Calculated properties

Crystal; System; Functional; Remark; ΔE_vac (P+ surface minus P− surface) [eV]
substrate-free Hf0.5Zr0.5O2 film with a thickness of 8 cation layers, cut parallel to the (001) plane of the polar Pca21 crystal; P ∥ c, alternating Hf/Zr planes, 2 H2O(ads) per face and 1 H⁺ moved (P+ face → P− face) per 26 Å²; r²SCAN on r²SCAN+rVV10 geometries; "not checked against measurements; sensitive to the arrangement of H"; 0.70